Simulation summary

Q: What does r2SCAN meta-GGA give for orthorhombic ZrAsS in Immm?
A: The volume is 19.4 A^3/atom.

Q: What does r2SCAN meta-GGA give for monoclinic SrLaCuGaO₅ in Cc?
A: The volume is 13.6 A^3/atom.

Q: What does r2SCAN meta-GGA give for tetragonal CrRh₂Au in P4/mmm?
A: The volume is 14.5 A^3/atom.

Task: estimate the r2SCAN+U+rVV10 result for monoclinic MgV₂Br₆ in C2/m.
Answer: volume 25.9 A^3/atom

Q: What does r2SCAN meta-GGA give for Ca3LaIn2 in Pmc21?
A: The volume is 32.7 A^3/atom.

Task: estimate the r2SCAN+U result for Li4SnVO6 in C2.
Answer: volume 9.3 A^3/atom

Task: estimate the r2SCAN meta-GGA result for monoclinic La₃Ag₃Al in C2/m.
Answer: volume 27.1 A^3/atom

Task: estimate the r2SCAN meta-GGA result for Mg3Au2 in I4/mmm.
Answer: volume 18.2 A^3/atom

Task: estimate the r2SCAN meta-GGA result for cubic Ba₄ScNb₃O₁₂ in Im3̄m.
Answer: volume 13.9 A^3/atom

Task: estimate the r2SCAN+U+rVV10 result for Fe2IrCl8 in Cm.
Answer: volume 24.7 A^3/atom

Task: estimate the r2SCAN+rVV10 result for hexagonal Ba₂Cu₂SbAs in P6̄m2.
Answer: volume 26.8 A^3/atom

Task: estimate the r2SCAN+rVV10 result for orthorhombic Sb₃AsS₆ in Cmc2₁.
Answer: volume 27.0 A^3/atom

Task: estimate the r2SCAN+rVV10 result for Fr2LiAlP2 in Ibam.
Answer: volume 28.2 A^3/atom

Task: estimate the r2SCAN meta-GGA result for tetragonal AgAu₄Zn₃ in P4/mmm.
Answer: volume 16.1 A^3/atom

Q: What does r2SCAN meta-GGA give for tetragonal Mn₂Fe in I4/mmm?
A: The volume is 13.7 A^3/atom.

Q: What does r2SCAN meta-GGA give for orthorhombic Fe₂Co₂Pt₃ in Cmmm?
A: The volume is 13.3 A^3/atom.

Q: What does r2SCAN meta-GGA give for Ca3Cu2Zn2Sb4 in P-3m1?
A: The volume is 24.3 A^3/atom.

Task: estimate the r2SCAN meta-GGA result for rhombohedral Mg₄Ag₂Au in R3̄m.
Answer: volume 19.6 A^3/atom

Q: What does r2SCAN meta-GGA give for melilite-type Eu₂P₃N₇?
A: The volume is 11.8 A^3/atom.

Q: What does r2SCAN meta-GGA give for tetragonal La₈Ge₅Bi in I4̄?
A: The volume is 30.4 A^3/atom.

Task: estimate the r2SCAN meta-GGA result for orthorhombic Cr₆FeRh₅ in Immm.
Answer: volume 13.6 A^3/atom

Q: What does r2SCAN meta-GGA give for orthorhombic NbNi₂B₂ in Cmc2₁?
A: The volume is 9.7 A^3/atom.

Q: What does r2SCAN meta-GGA give for orthorhombic Au₆Zn₅ in Immm?
A: The volume is 16.3 A^3/atom.

Q: What does r2SCAN meta-GGA give for orthorhombic EuCN₂ in Pnma?
A: The volume is 16.1 A^3/atom.